Simulation summary

Task: estimate the HSE06 on r2SCAN geometries result for an O atom (bonded to 2 In, 1 Ga and 1 Zn; 3.40 Å from the defect) at interstitial H (charge -1; as a hydroxyl; nearest metals In at 2.6 Å, Zn at 2.6 Å, Zn at 2.6 Å, In at 2.7 Å and In at 2.8 Å) in amorphous In-Ga-Zn oxide (In:Ga:Zn = 2:1:2) (remark: such values missed their lab check; a learned potential made the glass; it may ionize in a larger cell; metals trap two of the electrons, and in HSE06 such forms are almost never as stable as charge +1).
Answer: ¹⁷O NMR quadrupolar coupling parameter C_Q 1.61 MHz

Q: What does LAK on r2SCAN geometries give for an O atom (bonded to 2 In and 1 Zn; 1.74 Å from the defect) at interstitial H (charge +1; as a hydroxyl; nearest metals Zn at 2.3 Å, In at 2.6 Å, In at 2.7 Å, In at 2.8 Å and In at 3.0 Å) in amorphous In-Zn-O with In:Zn = 2:1 (remark: such values missed their lab check; a learned potential made the glass)?
A: The ¹⁷O NMR quadrupolar coupling parameter C_Q is 4.16 MHz.